Simulation summary

1. Ru(acac)2(CO)2* -> Ru(acac)2(CO)* + CO* on Ru(10-15), Si precoverage 5.9 per nm², 1.69 nm² cell, acac: acetylacetonate: harmonic transition-state theory on optB88-vdW//rev-vdW-DF2 (remark: the same calculation in rev-vdW-DF2 missed its lab check on clean surfaces' barriers; may be too fast, as any rise to the separated fragments isn't counted) log10(k_f/s⁻¹) at 200 °C 12.5, log10(k_f/s⁻¹) at 300 °C 12.5, log10(k_f/s⁻¹) at 400 °C 12.5, common logarithm of the reaction probability per molecule striking the surface from the gas at 300 °C 0.0
2. CO loss from adsorbed Rh(hfac)(CO)2, Rh(hfac)(CO)2* → Rh(hfac)(CO)* + CO*, on Rh(111) at an Si precoverage of 10.2 nm⁻², 1.57 nm² cell, hfac: hexafluoroacetylacetonate: harmonic transition-state theory on rev-vdW-DF2 (remark: this method missed its lab check on clean surfaces' barriers; the surface itself rearranges; the barrier may be too high, as the path starts above the reactants' lowest state; may be too fast, as any rise to the separated fragments isn't counted) log10(k_f/s⁻¹) at 200 °C 2.0, log10(k_f/s⁻¹) at 300 °C 4.2, log10(k_f/s⁻¹) at 400 °C 5.7
3. the reaction C2H5* → C2H4* + H* on Ir(100): harmonic transition-state theory on r2SCAN+rVV10//rev-vdW-DF2 (remark: the same calculation in rev-vdW-DF2 missed its lab check on barriers) log10(k_f/s⁻¹) at 200 °C 11.1, log10(k_f/s⁻¹) at 300 °C 11.3, log10(k_f/s⁻¹) at 400 °C 11.4, log10 of the reverse rate constant in s⁻¹ at 300 °C, per site at unit coverages 4.9
4. Mo((CH3)3CN)2(N(CH3)2)2* → Mo((CH3)3CN)2(N(CH3)2)* + N(CH3)2* on Mo(110) at an B precoverage of 24.0 nm⁻², 1.75 nm² of surface per periodic cell: harmonic transition-state theory on RPBE//rev-vdW-DF2 (remark: the search may have missed a lower arrangement of the layer; may be too fast, as any rise to the separated fragments isn't counted) log10(k_f/s⁻¹) at 200 °C 10.3, log10(k_f/s⁻¹) at 300 °C 10.8, log10(k_f/s⁻¹) at 400 °C 11.2, common logarithm of the reaction probability per molecule striking the surface from the gas at 300 °C -11.0